Computed values

CH3-functionalized a-SiO2 with 4.1 Si-CH3 sites per nm², O atom (bonded to C and Al, and to Si of the surface) of intact adsorbed AlMe2(OiPr), coverage 0.69 × 10¹⁴ cm⁻² / PBEsol ΔSCF on r²SCAN+rVV10 geometries (remark: its lab check passed, but had no case like this; one small patch, and a learned potential made the glass) / O 1s binding energy (referenced to the vacuum level of the adsorbate-free surface, calibrated to one measured line) 537.96 eV / O 1s core-level shift with respect to the substrate line 0.66 eV